First-principles data

crystal, space group, case, functional, remark, result
AuGa2Se4, "P-42m, #111", "neutral Ga vacancy, periodic cell with 28 atoms", r2SCAN+SOC, -, DOS near EF (about ±0.4 eV) 0.378 states/eV per atom
Y2Pd5Cu5, Pmmm, "Cd substituting for Pd (next to 4 Cu, 5 Pd and 3 Y), 1 in 10", DFT (r2SCAN), -, DOS near EF (about ±0.4 eV) 0.368 states/eV per atom
HfTaS2Se2, "C2/m, #12", "S-site Br, 1 out of 12", r2SCAN+D3(BJ), -, DOS near EF (about ±0.4 eV) 0.295 states/eV per atom
Pd2P, "P31m, #157", "Pd-site Zn (11-fold site), 1 out of 18", WC, -, DOS near EF (about ±0.4 eV) 0.507 states/eV per atom
Ca2FePbO6, P21/c, -, DFT-PBEsol, "not the ground state; doubtful: the moment doesn't fit the electron count, so bands are partly filled on this k-mesh", DOS near EF (about ±0.4 eV) 0.341 states/eV per atom; spin polarization around the Fermi energy -48.18 %; largest local spin magnetic moment μ_spin 2.143 μB
V7Rh, Im-3m, "Ru substituting for Rh, 1 in 4", r2SCAN+rVV10, -, DOS near EF (about ±0.4 eV) 1.203 states/eV per atom
EuHfS3, "Pnma, #62", -, DFT-PBEsol, -, DOS near EF (about ±0.4 eV) 1.732 states/eV per atom; spin polarization around the Fermi energy 92.93 %; largest local spin magnetic moment μ_spin 6.693 μB
beta-MoGe2, "I4/mmm, #139", "Ge-site Au, 1 out of 18", r2SCAN+rVV10, -, DOS near EF (about ±0.4 eV) 0.355 states/eV per atom
Tc2PdPtO8, "P-1, #2", -, DFT-PBEsol, -, DOS near EF (about ±0.4 eV) 0.587 states/eV per atom; mixing enthalpy with respect to P21/c TcPdO4 and P21/c TcPtO4 -2.477 meV/atom
Hf4CN3, "P4/mmm, #123", "neutral N antisite on the C site, periodic cell with 32 atoms", HSEsol, -, DOS near EF (about ±0.4 eV) 0.229 states/eV per atom
L12-ordered Au3Cu, -, "Au-site Cd, 1 out of 24", r2SCAN+D3(BJ)-ATM+SOC, -, DOS near EF (about ±0.4 eV) 0.303 states/eV per atom
CaTaGe, P4/nmm, "neutral Ta vacancy, 24-atom cell", DFT-PBEsol, -, DOS near EF (about ±0.4 eV) 0.695 states/eV per atom
Hf5TiC6, "P-3m1, #164", -, DFT-PBEsol, -, DOS near EF (about ±0.4 eV) 0.153 states/eV per atom
IrPt2NiAl4, "Fmm2, #42", -, DFT (r2SCAN), -, DOS near EF (about ±0.4 eV) 0.322 states/eV per atom
Fe4Pt3Ni, C2/m, "Co substituting for Pt (next to 8 Fe, 2 Ni and 2 Pt), 16.7% Co", hybrid DFT (HSE06), "doubtful: the cells may be in different spin or electronic states, so their differences needn't come from the stated change", DOS near EF (about ±0.4 eV) 0.338 states/eV per atom; spin polarization around the Fermi energy -45.14 %; M_tot per cell 30.35 μB; largest local spin magnetic moment μ_spin 3.458 μB
Ti2Si3, "Fmmm, #69", "Ti-site vanadium (11-fold site), 1 out of 12", hybrid DFT (HSE06), -, DOS near EF (about ±0.4 eV) 0.286 states/eV per atom
Ca2Ni2Zn, "Immm, #71", -, rev-vdW-DF2, -, DOS near EF (about ±0.4 eV) 0.541 states/eV per atom
Ti3Ta4NbC4, P3m1, "Zr substituting for Nb, 1 in 4", hybrid DFT (HSE06), -, DOS near EF (about ±0.4 eV) 0.471 states/eV per atom
Y4ZrN5, I4/m, "neutral Zr-on-Y antisite, 30-atom cell", r2SCAN+SOC, -, DOS near EF (about ±0.4 eV) 0.178 states/eV per atom
La5SnTe4, "I4/m, #87", -, rev-vdW-DF2, -, DOS near EF (about ±0.4 eV) 0.503 states/eV per atom
V2Te, "P4/nmm, #129", -, HSE12, -, DOS near EF (about ±0.4 eV) 0.511 states/eV per atom
Hf5Pt3, "P6_3/mcm, #193", "neutral Hf vacancy (5-fold site), periodic cell with 32 atoms", MS-PBEl, -, DOS near EF (about ±0.4 eV) 0.873 states/eV per atom
ScRh4, "C2/m, #12", "Sc-site Lu, 1 out of 6", mBEEF, -, DOS near EF (about ±0.4 eV) 0.925 states/eV per atom
NbWMo2Se8, "Imm2, #44", "neutral Se vacancy (site 1 of 4), periodic cell with 24 atoms", hybrid DFT (HSE06), "doubtful: the average over energy may be far from the value at the Fermi level itself, and can even change the other way", DOS near EF (about ±0.4 eV) 0.076 states/eV per atom